First-principles data

formula	space group	case	theory	remark	result
HfZrO4	Pc	La on Zr's site, an ordered alloy, in its lowest form at each charge	HSE06 hybrid DFT	not checked against measurements	formation enthalpy change ΔHf of the defect (q = -1, EF = E_VBM) at -1.5% hydrostatic volumetric strain 287 meV; formation enthalpy change ΔHf of the defect (q = -1, EF = E_VBM) at +1.5% hydrostatic volumetric strain -272 meV; formation energy at -2% (001) biaxial strain relative to the unstrained crystal, charge state -1, Fermi level at the valence band maximum 510 meV; formation energy at +2% (001) biaxial strain relative to the unstrained crystal, charge state -1, Fermi level at the valence band maximum -464 meV; formation energy relative to the unstrained crystal at -1% strain under [100] uniaxial stress, charge -1, Fermi energy at the valence band edge 50 meV; formation energy relative to the unstrained crystal at +1% strain under [100] uniaxial stress, charge -1, Fermi energy at the valence band edge -47 meV
restructured, hydroxylated h-La2O3(0001) surface bearing OH, after OH-to-Cl exchange at 5.0 sites per nm²	-	reaction OH(surface) + 1/2 Cl2(g) → Cl(surface) + 1/2 O2(g) + 1/2 H2(g), 1.20 nm² slab cell	HSE06//r²SCAN+rVV10	not checked against measurements; a rebuilt layer, which a real surface needn't reach	avg. reaction energy, zero to current coverage 0.71 eV
Mg1 O1	Fm-3m	PKA on the Mg sublattice, single 97.2 eV recoil along [-0.1 0.11 -1] in a 184-atom cell at 0 K, 6-fold O coordination, launched 8° from the vector to a bonded neighbour, initial line of flight passing 0.3 Å from the O atom 2.1 Å ahead	r²SCAN molecular dynamics	-	kinetic energy of the primary knock-on atom at 34.62 fs 2.08 eV; kinetic energy of the primary knock-on atom at 51.58 fs 1.92 eV; kinetic energy of the primary knock-on atom at 77.66 fs 2.60 eV; kinetic energy of the primary knock-on atom at 114.4 fs 0.39 eV; kinetic energy of the primary knock-on atom at 170.72 fs 0.07 eV; kinetic energy of the primary knock-on atom at 258.21 fs 0.05 eV
gas-phase reaction AlCpI2 → AlCpI + I	-	-	a collision-limit estimate on r²SCAN-D4//PBE0-D3(BJ) with Lindemann falloff	not checked against measurements	lg(k_upper / s⁻¹) at 300 °C, 100 Pa of N2 -10.2
MoBr4* → MoBr3* + Br* on Mo(110) precovered with 5.3 Br/nm²	-	slab cell with a surface area of 1.12 nm²	optB88-vdW//rev-vdW-DF2	the same calculation in rev-vdW-DF2 missed its lab check on clean surfaces' barriers; it may split as it lands; the barrier may be too high, as the path starts above the reactants' lowest state; no saddle, and the path may rise further	energy barrier of the proposed pathway from the adsorbed reactant 0.51 eV
amorphous CoSi (a-CoSi)	-	quenched from the melt, no thermal motion	PBEsol + Kubo-Greenwood	the same calculation in r2SCAN missed its lab check on glasses; the true value may be far higher, owing to localization; a learned potential made the glass	zero-temperature resistivity 281 uOhm cm
amorphous Hf2Si2O5N2	-	reaction Hf-N + NH3 → Hf-NH2 + H-N of one molecule with one Hf-N bond, at one 2.33 Å bond picked as typical, with the attacked Hf bonded to 6 O and 1 N, and the leaving N to 1 Si and 3 Hf at angles of 90°, 101° and 114° to the bond, at the transition state	r²SCAN+rVV10	a learned potential made the glass; other bonds change too	q_Bader(attacked Hf) 2.62 e; QTAIM charge of the leaving N atom -1.90 e; partial charge (Bader) on the molecule's N -1.40 e; Bader charge of the transferred hydrogen 0.44 e
alpha-Al2O3	-	C dopant on an O site, charge +1, spin 1/2, about C1 symmetry, nucleus: Al with 5 O at 1.87 to 2.02 Å and 1 C at 1.94 Å, 1.94 Å from the atom with the most spin	DD-PBE0 on HSE06 geometries	this charge is never the stable one; the isotropic part lacks core polarization	a_iso(²⁷Al) -37.1 MHz; ²⁷Al anisotropic hyperfine constant b (A∥ = a + 2b) 0.50 MHz
Al atom at the [1-100]-axis symmetric tilt grain boundary on the (11-23) plane of hcp Ru	-	solute coverage of one atom per 0.83 nm²	DFT (PBEsol)	only its sign in r2SCAN was checked against measurements	Rice-Wang change in work of separation per solute atom, solute at its most stable site on either fracture surface (negative if embrittling) -0.71 eV
MoO(HCl)(NH2)Cl3 on β-Mo2N(001) with both Mo and N atoms in the terminating layer	-	-	r²SCAN+rVV10//rev-vdW-DF2	the same calculation in rev-vdW-DF2 missed its lab check; may include the slab's own magnetism; some starts fell apart, so it may be short-lived	formation energy E_f with respect to solid molybdenum and gaseous HCl, NH3, H2O and H2 -5.74 eV
monoclinic HfO2	P21/c	Ru dopant on a Hf site, charge -1, spin 1/2, about C1 symmetry, nucleus: Hf with 7 O at 2.04 to 2.24 Å, 3.15 Å from the atom with the most spin	DD-PBE0 on HSE06 geometries	-	N↑ − N↓ in the atom's Voronoi cell 0.001 electrons
reduced-density amorphous InGaZnO4 (ρ = 4.75 g cm⁻³)	-	O atom (of a hydroxyl; neighbours Zn at 2.00 Å (which has 4 O), Zn at 2.01 Å (4 O), Zn at 2.06 Å (4 O); H at 0.998 Å; 1.0 Å from the defect) at interstitial H (charge -1; as a hydroxyl; nearest metals Zn at 2.4 Å, Zn at 2.4 Å, Zn at 2.5 Å, Zn at 2.5 Å and Ga at 2.6 Å)	HSE06 ΔSCF on r²SCAN geometries	a learned potential made the glass; it may ionize in a larger cell; metals trap two of the electrons, and in HSE06 such forms are almost never as stable as charge +1; without the cell's charged background, about 0.2 eV higher per unit of positive charge	EB(O 1s) − ⟨EB(O 1s, defect-free film)⟩ 0.98 eV